monoclinic Al2BNP2 in Cm was studied in hybrid DFT (HSE06), where its lowest optical phonon at the zone centre (negative if imaginary) equals 187.8 cm⁻¹.